Computed values

harmonic transition-state theory on RPBE//rev-vdW-DF2 gives the step Al(N(CH$_3$)$_2$)3* ⟶ Al(N(CH$_3$)$_2$)2* + N(CH$_3$)$_2$* over Al-terminated RuAl(100) bearing 22.3 × 10¹⁴ Ru atoms cm⁻² (1.61 nm² cell) (remark: the program warned about an electronic state; the search may have missed a lower arrangement of the layer; may be too fast, as any rise to the separated fragments isn't counted) a log10 of the rate constant of the forward reaction in s⁻¹ at 200 °C of 6.8, a log10 of the rate constant of the forward reaction in s⁻¹ at 300 °C of 7.9, a log10 of the rate constant of the forward reaction in s⁻¹ at 400 °C of 8.7 and a log10 of the reactive sticking probability at 300 °C of 0.0.
harmonic transition-state theory on RPBE//rev-vdW-DF2 gives the hydrogenation of hfac* by CH$_3$OH* to hfacH* and CH$_3$O* on Ir(100) (Hhfac: hexafluoroacetylacetone (enol), hfac: hexafluoroacetylacetonate) a log10 of the site-normalized forward rate constant in s⁻¹ at unit coverages, 200 °C of 3.9, a log10 of the site-normalized forward rate constant in s⁻¹ at unit coverages, 300 °C of 5.2, a log10 of the site-normalized forward rate constant in s⁻¹ at unit coverages, 400 °C of 6.1 and a lg(k$_{rev}$/s⁻¹) at 300 °C, site-normalised, unit coverages of 5.7.
harmonic transition-state theory on optB88-vdW//rev-vdW-DF2 predicts that the reaction Co(acac)2* → Co(CH3C(O)CHC(CH2)O)(acac)* + H* on Si-terminated CoSi2(111) precovered with 4.0 CH3 per nm² (1.49 nm² cell, acac: acetylacetonate) (remark: the same calculation in rev-vdW-DF2 missed its lab check on clean surfaces' barriers; the surface itself rearranges; may be too fast, as any rise to the separated fragments isn't counted) has a log10 of the rate constant of the forward reaction in s⁻¹ at 200 °C of 10.3, a log10 of the rate constant of the forward reaction in s⁻¹ at 300 °C of 11.0, a log10 of the rate constant of the forward reaction in s⁻¹ at 400 °C of 11.5 and a log10 of the reactive sticking coefficient at 300 °C, neglecting site blocking by the layer of 0.0.
harmonic transition-state theory on RPBE//rev-vdW-DF2 predicts that the reaction Hf(NH3)I2* → Hf(NH2)I2* + H* on Hf/N-terminated HfN(100) (remark: the barrier may be too low, as DFT didn't follow the whole path) has a log10 of the rate constant of the forward reaction in s⁻¹ at 200 °C of 7.1, a log10 of the rate constant of the forward reaction in s⁻¹ at 300 °C of 8.0, a log10 of the rate constant of the forward reaction in s⁻¹ at 400 °C of 8.7 and a lg(k$_{rev}$/s⁻¹) at 300 °C, site-normalised, unit coverages of -2.5.
harmonic transition-state theory on optB88-vdW//rev-vdW-DF2 predicts that the reaction Si2H6* → 2 SiH3* on Si-terminated C54-TiSi2(111) precovered with 5.9 I per nm² (1.36 nm² cell) (remark: the same calculation in rev-vdW-DF2 missed its lab check on clean surfaces' barriers; the layer has a lower arrangement that the search missed; the saddle has no imaginary mode on a rigid slab; the surface itself rearranges; the layer rearranges into a higher form than its reference, and a lower one may exist) has a log10 of the rate constant of the forward reaction in s⁻¹ at 200 °C of -6.0, a log10 of the rate constant of the forward reaction in s⁻¹ at 300 °C of -3.3, a log10 of the rate constant of the forward reaction in s⁻¹ at 400 °C of -1.4 and a log10 of the reactive sticking coefficient at 300 °C, neglecting site blocking by the layer of -14.3.
harmonic transition-state theory on r2SCAN+rVV10//rev-vdW-DF2 predicts that cleavage of iodine from surface-bound MoO$_2$I, with MoO$_2$ and I both staying adsorbed, on Mo$_5$Si$_3$(110) terminated by silicon (remark: the same calculation in rev-vdW-DF2 missed its lab check on barriers; an earlier saddle may be higher; no saddle, and the path may rise further) has a log10 of the rate constant of the forward reaction in s⁻¹ at 200 °C of 9.1, a log10 of the rate constant of the forward reaction in s⁻¹ at 300 °C of 9.8, a log10 of the rate constant of the forward reaction in s⁻¹ at 400 °C of 10.3 and a lg(k$_{rev}$/s⁻¹) at 300 °C, site-normalised, unit coverages of 10.3.
harmonic transition-state theory on RPBE//rev-vdW-DF2 gives the reaction Si2Cl6* → 2 SiCl3* on Co/Si-terminated CoSi(100) precovered with 13.7 Si per nm² (1.17 nm² cell) (remark: the barrier may be too low, as DFT didn't follow the whole path; DFT didn't follow the whole path; may be too fast, as any rise to the separated fragments isn't counted; the reactant is unbound in this method, so this means little) a log10 of the rate constant of the forward reaction in s⁻¹ at 200 °C of 5.1, a log10 of the rate constant of the forward reaction in s⁻¹ at 300 °C of 6.4 and a log10 of the rate constant of the forward reaction in s⁻¹ at 400 °C of 7.3.
harmonic transition-state theory on optB88-vdW//rev-vdW-DF2 predicts that cleavage of iodine from surface-bound AlFI, with AlF and I both staying adsorbed, on NiAl(100) terminated by aluminum (remark: the same calculation in rev-vdW-DF2 missed its lab check on barriers; the saddle is mainly another motion than the bond's breaking) has a log10 of the rate constant of the forward reaction in s⁻¹ at 200 °C of 12.0, a log10 of the rate constant of the forward reaction in s⁻¹ at 300 °C of 12.0, a log10 of the rate constant of the forward reaction in s⁻¹ at 400 °C of 12.1 and a lg(k$_{rev}$/s⁻¹) at 300 °C, site-normalised, unit coverages of 6.7.
harmonic transition-state theory on r2SCAN+rVV10//rev-vdW-DF2 gives the reaction Zr(N(CH3)2)* → Zr(CH3NCH2)* + H* on Al-terminated D023-ZrAl3(110) (remark: the same calculation in rev-vdW-DF2 missed its lab check on barriers; the barrier may be too low, as DFT didn't follow the whole path) a log10 of the rate constant of the forward reaction in s⁻¹ at 200 °C of 4.9, a log10 of the rate constant of the forward reaction in s⁻¹ at 300 °C of 6.1, a log10 of the rate constant of the forward reaction in s⁻¹ at 400 °C of 6.9 and a lg(k$_{rev}$/s⁻¹) at 300 °C, site-normalised, unit coverages of 8.0.
harmonic transition-state theory on rev-vdW-DF2 gives the reaction Mo(CH2CHCH2)Cp(CO)2* → MoCp(CO)2* + CH2CHCH2* on Mo(321) precovered with 1.8 CH2CHCH2 per nm² (1.67 nm² cell) (remark: this method missed its lab check on clean surfaces' barriers; the layer rearranges into a higher form than its reference, and a lower one may exist; an adsorbate's ring lies on the surface, and has nearly left its metal; the barrier may be far too high, as the path may not begin at the reactant's lowest pose; the search may have missed a lower arrangement of the layer; the saddle is mainly another motion than the bond's breaking; may be too fast, as any rise to the separated fragments isn't counted) a log10 of the rate constant of the forward reaction in s⁻¹ at 200 °C of 0.8, a log10 of the rate constant of the forward reaction in s⁻¹ at 300 °C of 3.0 and a log10 of the rate constant of the forward reaction in s⁻¹ at 400 °C of 4.6.
harmonic transition-state theory on optB88-vdW//rev-vdW-DF2 predicts that the reaction RhCl(PF3)2* + Al* → Rh(PF3)2* + AlCl* on Rh(100) (remark: the same calculation in rev-vdW-DF2 missed its lab check on barriers; a bond is so stretched that an adsorbate may be little more than its pieces; the barrier may be far too high, as the path may not begin at the reactant's lowest pose) has a log10 of the site-normalized forward rate constant in s⁻¹ at unit coverages, 200 °C of 7.9, a log10 of the site-normalized forward rate constant in s⁻¹ at unit coverages, 300 °C of 8.7 and a log10 of the site-normalized forward rate constant in s⁻¹ at unit coverages, 400 °C of 9.2.
harmonic transition-state theory on r2SCAN+rVV10//rev-vdW-DF2 gives the elementary step CH$_2$CH$_2$NCH$_2$* + * → C$_2$H$_4$* + CH$_2$N* on Al-terminated Ni$_2$Al$_3$(10$\bar{1}$1) (remark: the same calculation in rev-vdW-DF2 missed its lab check on barriers) a log10 of the rate constant of the forward reaction in s⁻¹ at 200 °C of 3.5, a log10 of the rate constant of the forward reaction in s⁻¹ at 300 °C of 5.4, a log10 of the rate constant of the forward reaction in s⁻¹ at 400 °C of 6.7 and a lg(k$_{rev}$/s⁻¹) at 300 °C, site-normalised, unit coverages of -3.7.
harmonic transition-state theory on RPBE//rev-vdW-DF2 gives the decomposition of SiBrI$_3$* into SiBrI$_2$* and I* over the Mo/Si-terminated (110) facet of MoSi$_2$ in its tetragonal phase (remark: the barrier may be too low, as DFT didn't follow the whole path) a log10 of the rate constant of the forward reaction in s⁻¹ at 200 °C of 9.4, a log10 of the rate constant of the forward reaction in s⁻¹ at 300 °C of 9.9, a log10 of the rate constant of the forward reaction in s⁻¹ at 400 °C of 10.3, a lg(k$_{rev}$/s⁻¹) at 300 °C, site-normalised, unit coverages of 2.2 and a log10 of the reactive sticking probability at 300 °C of 0.0.
harmonic transition-state theory on optB88-vdW//rev-vdW-DF2 predicts that the reaction Ta(NH3)Cp(CO)3* → Ta(NH3)Cp(CO)2* + CO* on N-terminated ε-TaN(10-11) (remark: the same calculation in rev-vdW-DF2 missed its lab check on barriers; the barrier may be too low, as DFT didn't follow the whole path) has a log10 of the rate constant of the forward reaction in s⁻¹ at 200 °C of 8.3, a log10 of the rate constant of the forward reaction in s⁻¹ at 300 °C of 9.0 and a log10 of the rate constant of the forward reaction in s⁻¹ at 400 °C of 9.5.
harmonic transition-state theory on RPBE//rev-vdW-DF2 gives the reaction CH3NHCCH* → CH3NCCH* + H* on Al/Cu-terminated θ-CuAl2(101) (remark: the surface itself rearranges) a log10 of the rate constant of the forward reaction in s⁻¹ at 200 °C of -2.1, a log10 of the rate constant of the forward reaction in s⁻¹ at 300 °C of 0.5, a log10 of the rate constant of the forward reaction in s⁻¹ at 400 °C of 2.3, a lg(k$_{rev}$/s⁻¹) at 300 °C, site-normalised, unit coverages of 4.9 and a log10 of the reactive sticking probability at 300 °C of -2.4.
harmonic transition-state theory on r2SCAN+rVV10//rev-vdW-DF2 predicts that the reaction Ru(Me-amd)2(CO)2* → Ru(Me-amd)2(CO)* + CO* on Ru(0001) precovered with 5.0 O per nm² (1.59 nm² cell, Me-amd: N,N'-dimethylacetamidinate) (remark: the same calculation in rev-vdW-DF2 missed its lab check on clean surfaces' barriers; may be too fast, as any rise to the separated fragments isn't counted) has a log10 of the rate constant of the forward reaction in s⁻¹ at 200 °C of 8.0, a log10 of the rate constant of the forward reaction in s⁻¹ at 300 °C of 8.9, a log10 of the rate constant of the forward reaction in s⁻¹ at 400 °C of 9.6 and a log10 of the reactive sticking coefficient at 300 °C, neglecting site blocking by the layer of 0.0.